Calculated properties

We ran r²SCAN+rVV10 on Pnma YCrO3(110) on P3221 SiO2(10-10) and found that its shortest nearest-neighbor distance across the interface is 1.63 angstrom.
When a film of TiAl(101) on YTaO4(001) is calculated with r²SCAN+rVV10, the shortest nearest-neighbor distance across the interface is 1.98 angstrom and the interface dipole (ID) is 0.0127 eV.
When a film of Yb(111) on BP(111)B is calculated with r²SCAN+rVV10, the shortest nearest-neighbor distance across the interface is 2.88 angstrom and the interface dipole (ID) is -2.04 eV.
We ran r²SCAN+rVV10 on a film of SrAg5(10-10) on AlInP2(001) [zincblende (100)], lattice match 2 and found that its shortest nearest-neighbor distance across the interface is 2.56 angstrom and its interface dipole (ID) is -1.25 eV.
We ran r²SCAN+rVV10 on a film of LaOF(101) on V2MoO8(010) and found that its shortest nearest-neighbor distance across the interface is 1.76 angstrom and its interface dipole (ID) is -1.19 eV.
We ran r²SCAN+rVV10 on a film of LaS(100) on CuGaTe2(110) and found that its shortest nearest-neighbor distance across the interface is 3.18 angstrom and its interface dipole (ID) is -2.27 eV.
When a film of TaN(10-10) (P-6m2) on Nd2O2Se(0001) is calculated with r²SCAN+rVV10, the shortest nearest-neighbor distance across the interface is 1.94 angstrom and the interface dipole (ID) is 2.32 eV.
When a film of NbAu2(11-20) on t-ZrO2(001) is calculated with r²SCAN+rVV10, the shortest nearest-neighbor distance across the interface is 1.91 angstrom and the interface dipole (ID) is 0.491 eV.
We ran r²SCAN+rVV10 on Pnma Ni2Si(001) on I4/mmm Ca4Bi2O(001), fit 2 and found that its shortest nearest-neighbor distance across the interface is 2.59 angstrom and its interface dipole (ID) is 1.01 eV.
When a film of HfH2(101) on ZnO(11-20) is calculated with r²SCAN+rVV10, the shortest nearest-neighbor distance across the interface is 1.97 angstrom and the interface dipole (ID) is -0.857 eV.
When a film of AuSn(10-10) on NiO(100) is calculated with r²SCAN+rVV10, the shortest nearest-neighbor distance across the interface is 2.17 angstrom and the interface dipole (ID) is 0.453 eV.
When a film of Mo(110) on Tl2O(0001) is calculated with r²SCAN+rVV10, the shortest nearest-neighbor distance across the interface is 2.76 angstrom and the interface dipole (ID) is 0.897 eV.
We ran r²SCAN+rVV10 on R3m BaTiO3(11-20) on Fd-3m Si(100), fit 2 and found that its shortest nearest-neighbor distance across the interface is 1.65 angstrom and its interface dipole (ID) is -1.57 eV.
When a film of tetragonal YSi2(001) on Sr3Sn2O7(100) is calculated with r²SCAN+rVV10, the shortest nearest-neighbor distance across the interface is 1.84 angstrom and the interface dipole (ID) is 3.44 eV.
We ran r²SCAN+rVV10 on a film of Pt(100) on Sm2O2Se(01-11) and found that its shortest nearest-neighbor distance across the interface is 2.14 angstrom and its interface dipole (ID) is 1.62 eV.
We ran r²SCAN+rVV10 on Fm-3m TiN(100) on I41/amd CaCrO4(100) and found that its shortest nearest-neighbor distance across the interface is 1.97 angstrom and its interface dipole (ID) is -2.37 eV.